{"compound": "H interstitial near the m-HfO2(001)/a-SiO2 interface", "system": "amorphous SiO2 layer, 0.2 Å away from interface 2, bonded to 1 oxygen when the charge is +2, and to 1 hafnium and 1 silicon when it is -1", "method": "HSE06", "remark": "one site in one model; shallow levels aren't counted", "stable charge state (E_F at VBM of monoclinic HfO2) [e]": 1, "stable charge with the Fermi level at the CBM of monoclinic HfO2 [e]": -1}
{"compound": "cubic InAl3As4", "space_group": "P-43m", "system": "potassium incorporated on the indium sublattice, atomically ordered alloy", "method": "r2SCAN with HSE06 band edges", "highest stable defect charge state [e]": 1, "lowest stable charge state [e]": -2}
{"compound": "(110)-oriented BaTiO3/BaZrO3 perovskite superlattice", "system": "2 and 2 cation planes in turn, stress-free, space group Pma2", "method": "HSE06 on r2SCAN+rVV10 geometries", "remark": "not checked against measurements", "calculated electronic band gap [eV]": 3.87}
{"compound": "bare bixbyite In2O3(111)", "system": "O atom (bonded to H and C, and to In of the surface; donating an H bond to O) of intact adsorbed MeOH, coverage 0.56 per nm²", "method": "r2SCAN on r2SCAN+rVV10 geometries", "net Bader charge of the oxygen atom in the ground state [e]": -1.24, "Bader charge of O with the core hole (hole charge included) [e]": -0.78, "change in adsorbate Bader electron population from the ground state to the core-hole state (overestimates electron transfer)": 0.20}
{"compound": "elementary step CH3OH* ⟶ CH2OH* + H* on a Rh(111) surface precovered with hexafluoroacetylacetonate at 1.3 nm⁻²", "system": "1.57 nm² cell, hfac: hexafluoroacetylacetonate", "method": "RPBE//rev-vdW-DF2", "remark": "the clean surface's cell may differ in width", "TS energy shift, covered minus clean surface, gas-referenced [eV]": -0.25}
{"compound": "SiH2I2* dissociation into SiH2I* and I* on Si-terminated NiSi2(111) with 8.7 preadsorbed Cl atoms per nm²", "system": "lateral cell area: 1.15 nm²", "method": "harmonic transition-state theory on r2SCAN+rVV10//rev-vdW-DF2", "remark": "the same calculation in rev-vdW-DF2 missed its lab check on clean surfaces' barriers; the surface itself rearranges; the barrier may be too high, as the path starts above the reactants' lowest state; the layer rearranges into a higher form than its reference, and a lower one may exist", "log10(k_1/s⁻¹), forward step, T = 200 °C": -17.0, "log10(k_1/s⁻¹), forward step, T = 300 °C": -12.0, "log10(k_1/s⁻¹), forward step, T = 400 °C": -8.5}
{"compound": "wurtzite AlN", "space_group": "P63mc", "system": "Zn on Al's site next to a vacancy of N, net spin 0 μB at charge 0 and 1 μB at charge -1", "method": "r2SCAN", "remark": "such energies were too low in their lab check", "vertical optical ionization energy, electron to the conduction band, initial charge state -1 [eV]": 1.54, "classical (Franck-Condon) emission energy for radiative hole capture at charge -1 [eV]": 3.36}
{"compound": "reaction Ru(dmbd)(CO)3* + O* → Ru(CO)3* + CH3C(CH2)C(CH3)CH2O* on Ru(10-15) precovered with 5.9 O per nm²", "system": "1.69 nm² cell, dmbd: 2,3-dimethylbutadiene", "method": "RPBE//rev-vdW-DF2", "remark": "the layer rearranges into a higher form than its reference, and a lower one may exist; the search may have missed a lower arrangement of the layer; only an estimate, as no saddle converged", "E_a relative to separately adsorbed reactants [eV]": 1.31}
{"compound": "a Ge vacancy near the interface of SiO2 on Si0.5Ge0.5(001) strained to Si", "system": "3.7 Å into the Si0.5Ge0.5 from interface 1, at a site bonded to 1 Ge + 3 Si", "method": "HSE06", "remark": "one site in one model", "net spin polarization N↑ − N↓ in charge state -2 [μB]": 0.00, "d_min(Si–Si) across the vacancy, q = -2 [Å]": 2.49}
{"compound": "In-Ga-Zn oxide (amorphous, 2:3:1 metal atomic ratio)", "system": "Ga atom (bonded to 4 O at 1.79 to 1.95 Å), undefected host, quenched structure no. 8", "method": "r2SCAN with semicore states", "remark": "such values missed their lab check; a learned potential made the glass", "quadrupole interaction constant C_Q of the ⁷¹Ga nucleus [MHz]": -33.0}
{"compound": "subsurface interstitial H under the Al-terminated Al3Ti(110) surface", "system": "the most weakly bound atom of an adsorbed layer of 10.0 H atoms/nm² (7 per cell), with the others left on the surface, most stable site 2.15 to 5 Å deep", "method": "RPBE on rescaled rev-vdW-DF2 geometries", "remark": "the same calculation in rev-vdW-DF2 missed its lab check on pure metals", "ΔE vs. H(ads) [eV]": 0.36}
{"compound": "SiC", "space_group": "F-43m", "system": "Ta on Si's site at the C core of the 90° Shockley partial, Burgers vector 1/6⟨112⟩, line along ⟨110⟩, glide plane (111), core structure: glide set, with the double-period reconstruction, one defect per 12.3 Å of line", "method": "HSE06 on r2SCAN geometries", "remark": "the same calculation in r2SCAN missed its lab check in Si", "dislocation binding energy for a Fermi level 0.55 eV above the valence band maximum, positive if attractive [eV]": 0.96, "dislocation binding energy for a Fermi level 2.23 eV above the valence band maximum, positive if attractive [eV]": 2.28}
{"compound": "interstitially incorporated Zn in amorphous Zr2Al2O7", "system": "charge state +2, E_F at midgap, averaged over the lowest-energy site of each cell", "method": "DD-PBE0 on r2SCAN geometries", "remark": "not checked against measurements; a learned potential made the glass", "solution energy relative to a free Zn atom [eV]": -1.73}
{"compound": "zinc-blende GaAs", "space_group": "F-43m", "system": "tin–boron complex (Sn_Ga–B_Ga), charge +1, atom: B with 4 As at 2.16 to 2.17 Å, part of the defect", "method": "r2SCAN", "net Bader charge on B in the ground state [e]": 0.24}
{"compound": "O-vacancy defect near the interface between SiO2 and Ge(001)", "system": "0.5 Å into the amorphous SiO2 from interface 1, total charge 0, reaction: Si-Ge + H2 → Si-H + H-Ge", "method": "HSE06", "remark": "one path at one site in one model; an end point may not be fully relaxed; may include a change elsewhere in the stack; the path dips below its start; the reactants have a lower arrangement; not checked against measurements", "reaction energy (negative = exothermic) [eV]": -0.70}
{"compound": "Co/Ni(100) (single adatom)", "method": "transition-state theory on RPBE", "remark": "the same calculation in r2SCAN+rVV10 missed its lab check on barriers", "surface-diffusion hop rate per path, lowest-barrier direction, 25 °C [s⁻¹]": 1.2, "surface-diffusion hop rate per path, lowest-barrier direction, 100 °C [s⁻¹]": 400, "surface-diffusion hop rate per path, lowest-barrier direction, 250 °C [s⁻¹]": 310000, "surface-diffusion hop rate per path, lowest-barrier direction, 400 °C [s⁻¹]": 1.2e+07}
{"compound": "Pb/Al(111) (single adatom)", "method": "r2SCAN+rVV10", "shortest distance to an Al atom at the transition state of the lowest-barrier hop [Å]": 2.78, "elevation above the unadsorbed surface's outermost atom at the activated state of the easiest hop [Å]": 2.23, "magnitude of the adatom's Hirshfeld spin moment at the transition state of the lowest-barrier hop [μB]": 0.00}
{"compound": "reaction Ni(iPr-dad)* → Ni* + iPr-dad* on Ni/Si-terminated NiSi(010) (axes b < a < c)", "system": "iPr-dad: 1,4-diisopropyl-1,4-diazabutadiene", "method": "harmonic transition-state theory on RPBE//rev-vdW-DF2", "remark": "the surface itself rearranges; may include a sideways shift of the top layer, which this method favours", "log10(k_1/s⁻¹), forward step, T = 200 °C": 7.0, "log10(k_1/s⁻¹), forward step, T = 300 °C": 8.0, "log10(k_1/s⁻¹), forward step, T = 400 °C": 8.7}
{"compound": "Ga on As's site near the interface of Al2O3 on As-terminated GaAs(001)", "system": "3.4 Å into the GaAs from interface 2, the lower As-terminated (001) face of GaAs against Al2O3, at a site bonded to 4 Ga", "method": "HSE06", "remark": "one site in one model; shallow levels aren't counted", "stable charge state at the VBM of GaAs [e]": 0.00, "equilibrium charge state with E_F at the conduction band edge of GaAs [e]": -2}
{"compound": "reaction SiH3CH3* → SiH2CH3* + H* on Si-terminated IrSi(011) (axes b < a < c) precovered with 8.9 CH3 per nm²", "system": "lateral cell area: 1.57 nm²", "method": "RPBE//rev-vdW-DF2", "remark": "the layer rearranges into a lower form than its reference; the layer has a lower arrangement that the search missed; counts from the reactant's rearranged layer; the top may be too high, as its layer is in a higher form than the reactant's; the reactant is unbound in this method, so this means little", "activation energy from the adsorbed reactant [eV]": 2.97}
{"compound": "BaF2(111)", "system": "reaction Ba* + F* + H2(g) → BaH* + HF(g) at a top Ba atom (originally bonded to 7 F), 1.48 nm² cell", "method": "HSE06-D3(BJ)//r2SCAN+rVV10", "remark": "not checked against measurements", "ligand-uptake reaction energy [eV]": 2.29}
{"compound": "monoclinic HfO2", "system": "titanium–silicon complex (Ti_Hf–Si_Hf), +1 charge state, S = 1/2, symmetry close to C1", "method": "r2SCAN on HSE06 geometries", "remark": "a lower, rearranged state exists", "total hafnium spin population [electrons]": -0.02, "total oxygen spin population [electrons]": 1.03, "total silicon spin population [electrons]": -0.01, "total titanium spin population [electrons]": 0.00}
{"compound": "oxidation of the Si–Ge bond in SiH(OH)2-GeH3 (a cluster model of SiGe) by aqueous H2O2 in the presence of HF", "system": "nonconcerted oxidation, 3 additional explicit H₂O, 1 M preformed etchant complex", "method": "r2SCAN-D4/SMD//B3LYP-D4", "remark": "this method missed its lab check; ωB97M-V's barriers for Ge and SiGe are far above those from measured etch rates", "Gibbs free energy barrier at 25 °C (largest rise from the reactants or any preceding minimum) [kJ mol⁻¹]": 53.5, "lg(k/s⁻¹) per bond from Eyring theory at 25 °C and c(preassociated etchant) = 1 mol/L": 3.4}
{"compound": "the reaction Mo(CH2CHCH2)Cp(CO)2(g) + 23/3 O3(g) → Mo(s) + 10 CO2(g) + 5 H2O(g)", "method": "optB88-vdW//rev-vdW-DF2", "remark": "this method missed its lab check, putting depositions too far uphill", "ZPE-uncorrected reaction energy (electronic energies only) [eV]": -58.81, "Δ_rG at 200 °C, p_i = 1 bar for every gas [eV]": -62.48, "Δ_rG at 300 °C, p_i = 1 bar for every gas [eV]": -63.33, "Δ_rG at 400 °C, p_i = 1 bar for every gas [eV]": -64.16}